Calculated properties

Compound	Space group	Case	Theory	Remark	Result
monoclinic HfO2	P21/c	N on O's site next to Si on Hf's site, charge -1, on the O site with 4 Hf at 2.14 to 2.25 Å, atom: Hf with 6 O at 2.07 to 2.27 Å and 1 N at 2.30 Å, 2.3 Å from the defect	HSE06 ΔSCF on r²SCAN geometries	such values missed their lab check, which had only other elements; the frozen core may make Hf's shifts 10 to 20% too large	Hf 4f XPS chemical shift relative to the defect-free host -0.42 eV
amorphous SiO2 with a monoclinic HfO2(001) overlayer	-	Hf atom (bonded to 1 H at 2.00 Å and 7 O at 2.06 to 2.31 Å; bonded to the added H; 4.1 Å into the monoclinic HfO2 from the interface) at interstitial H (charge -1; 4.5 Å into the monoclinic HfO2 from the interface) in a stack	HSE06 ΔSCF	atoms' shifts narrowly missed their lab check; one small model of the interface; the frozen core made Hf's shifts 21% too large in test molecules	Hf 4f core-level shift relative to the mean binding energy inside the defect-free monoclinic HfO2 -0.57 eV